Simulation summary

When Al[CH3CH(CH2)CH3]3 adsorbate on NiAl(110) with mixed Al/Ni termination is calculated with RPBE//rev-vdW-DF2 (remark: the same calculation in rev-vdW-DF2 missed its lab check; some starts fell apart, so it may be short-lived), the adsorption energy (negative if bound) is 0.62 eV and the formation energy (against Al(s), CH4(g) and H2(g)) is 10.27 eV.
We ran r2SCAN+rVV10 on O3 adsorbate on a clean GaN(10-10) substrate (molecularly adsorbed at 1.01 per nm²) (remark: not checked against measurements; at best metastable, as a reacted form is lower in r2SCAN+rVV10) and found that its adsorption energy (negative if bound) is -2.69 eV.
When octafluorocyclobutane adsorbed on α-quartz SiO2(0001) with 9.7 geminal silanols per nm² (molecularly adsorbed at 0.70 per nm²) is calculated with ωB97M-V//r2SCAN+rVV10 (remark: the same calculation in r2SCAN+rVV10 missed its lab check), the adsorption energy (negative if bound) is -0.35 eV.
We ran r2SCAN+rVV10//rev-vdW-DF2 on CH3 adsorbed on Al-terminated θ-CuAl2(001) precovered with 8.2 CH3 per nm² (periodic surface cell of 1.46 square nanometres) (remark: the same calculation in rev-vdW-DF2 missed its lab check on clean surfaces; the surface itself rearranges; the layer rearranges into a higher form than its reference, and a lower one may exist) and found that its adsorption energy (negative if bound) is -1.17 eV and its change in adsorption energy from the clean surface (positive if weaker) is 0.94 eV.
When SiO adsorbed on the Si-terminated C54 TiSi2(111) surface is calculated with r2SCAN+rVV10//rev-vdW-DF2 (remark: the same calculation in rev-vdW-DF2 missed its lab check), the adsorption energy (negative if bound) is -2.55 eV and the formation energy (against H2O(g), SiH4(g) and H2(g)) is -0.80 eV.
We ran RPBE//rev-vdW-DF2 on adsorbed SiF2I2 on Co/Si-terminated CoSi(100) (remark: the same calculation in rev-vdW-DF2 missed its lab check) and found that its adsorption energy (negative if bound) is -0.16 eV and its formation energy (against HF(g), SiH4(g), HI(g) and H2(g)) is -3.53 eV.
We ran r2SCAN+rVV10 on AlMe2Cl adsorbed on hydroxylated α-Al2O3(0001), with 5.1 terminal OH and 5.1 bridging OH per nm² (molecularly adsorbed at 0.73 per nm²) (remark: not checked against measurements; counts from the monomer, though the vapour can be largely dimers) and found that its adsorption energy (negative if bound) is -1.89 eV.
When the H2/amorphous InGaZnO4 adsorption system with a bare substrate (molecularly adsorbed at 0.86 per nm²) is calculated with RPBE-D3//r2SCAN+rVV10 (remark: not checked against measurements; one small patch, and a learned potential made the glass), the adsorption energy (negative if bound) is -0.17 eV.